formula	space group	case	functional	remark	result
trigonal Al8Zr3Y	P3m1	Ti atom occupying a Zr lattice site (TiZr) (next to 12 Al, 3 Y and 1 Zr), 11.1% Ti-doped	DFT (PBEsol)	-	D(E) averaged from about 0.4 eV below to about 0.4 eV above EF 0.439 states/eV per atom
orthorhombic PdNbSi	Pnma	Au atom occupying a Pd lattice site (AuPd), 1 out of 8	TM	-	D(E) averaged from about 0.4 eV below to about 0.4 eV above EF 0.551 states/eV per atom
Hf2RuSi2	P4/mbm	-	hybrid DFT (HSE06)	-	computed bandgap energy 0.0 eV
hexagonal AlSc3N2	P63/mmc	B atom occupying a N lattice site (BN), 1 out of 16	DFT (PBEsol)	-	D(E) averaged from about 0.4 eV below to about 0.4 eV above EF 0.433 states/eV per atom
monoclinic SnPbSeTe	P2/m	neutral Pb-on-Sn antisite (PbSn), 32 atoms per supercell, pure elements as reference	DFT (r2SCAN)	-	E_f -0.7 eV
orthorhombic SrSbO2Cl	Cmcm	(100) slab, 11.3 Å thick film	DFT (r2SCAN)	-	electron affinity (EA) 4.0 eV
monoclinic IrNa2O4	C2/m	(001) slab, 5.2 Å thick film	DFT (PBEsol)	-	total magnetic moment per atom 0.1 μ_B/atom
rhombohedral ZnRh4Hf2Sc	R-3m	-	MACE-MPA-0 (machine-learned potential)	-	cell volume per atom 16 Å³/atom
trigonal In3NiPt2La3	P31m	neutral In vacancy (VIn), 27 atoms per supercell, pure elements as reference	SOGGA	doubtful: it includes the strain energy of another functional's geometry	E_f 2.2 eV
rock-salt InAs	Fm-3m	Pd atom occupying an In lattice site (PdIn), 1 out of 16	hybrid DFT (HSE06)	doubtful	substitution energy E_sub -0.5 eV
trigonal AlSiCN	P3m1	(11-20) slab, 6.2 Å thick film	hybrid DFT (HSE06)	-	electron affinity (EA) 2.6 eV
KMnCl3	P21/m	(010) surface, 7.8 Å film	HISS	not the ground state	largest local spin magnetic moment μ_spin 4.562 μB
hexagonal YSi2	-	Sn atom occupying an Y lattice site (SnY), 1 out of 8	HSE12+SOC	-	D(E) averaged from about 0.4 eV below to about 0.4 eV above EF 0.418 states/eV per atom
cubic Sc4Si3	I-43d	As atom occupying a Si lattice site (AsSi), 1 out of 12	r2SCAN+SOC	-	substitution energy E_sub -1.5 eV
tetragonal SnCs2Br4I2	I4/mmm	(100) slab, 7.9 Å thick film	AM05	-	electron affinity (EA) 4.8 eV
rhombohedral Al8NbHf3	R3m	neutral Al vacancy (VAl) (site 2 of 4), 48 atoms per supercell, pure elements as reference	DFT (r2SCAN)	-	E_f 1.1 eV